{"compound": "amorphous In-Ga-Zn oxide (In:Ga:Zn = 2:1:2)", "system": "Zn atom (with a share of the trapped electrons; neighbours O at 1.89, 2.04 and 2.07 Å; nearest metal In at 2.56 Å; 2.62 Å from the defect) at interstitial H (charge -1; as a hydroxyl; nearest metals Zn at 2.6 Å, Zn at 2.7 Å, In at 2.7 Å, Ga at 3.0 Å and Zn at 3.2 Å)", "method": "LAK on r2SCAN geometries", "remark": "such values missed their lab check; a learned potential made the glass; it may ionize in a larger cell; metals trap two of the electrons, and in HSE06 such forms are almost never as stable as charge +1; includes a lasting rearrangement of the glass", "zinc-67 quadrupolar coupling C_Q [MHz]": 27.7, "electric-field-gradient (EFG) asymmetry η": 0.54}
{"compound": "wurtzite GaN", "space_group": "P63mc, No. 186", "system": "Mn_{Ga}-V_{N} associate, charge +1, spin 2, about Cs symmetry, nucleus: N with 1 Mn at 1.93 Å and 3 Ga at 1.98 Å, 1.93 Å from the atom with the most spin", "method": "r2SCAN on HSE06 geometries", "¹⁴N quadrupole coupling constant e²qQ/h [MHz]": 1.02, "local spin population from Voronoi analysis [electrons]": -0.049}
{"compound": "wurtzite ZnO", "space_group": "P63mc, No. 186", "system": "Ru_{Zn} defect, total spin moment of 1 μB in the +3 charge state and 0 μB in the +2 charge state", "method": "DD-r2SCAN + one-dimensional multiphonon theory with HSE06 coupling", "remark": "from an extrapolated curve; other routes probably dominate; such values missed their lab check badly, and real capture can be far faster", "direct multiphonon electron capture cross-section at 300 K, charge state +3 [cm²]": 2.8e-24}
{"compound": "MgO", "space_group": "Fm-3m", "system": "Ti on Mg's site, charge +1, spin 1/2, about D4h symmetry, nucleus: Ti with 6 O at 2.01 to 2.09 Å, part of the defect and with the most spin", "method": "DD-PBE0 on HSE06 geometries", "remark": "not checked against measurements", "nuclear quadrupole coupling constant C_Q of ⁴⁷Ti [MHz]": 36.7}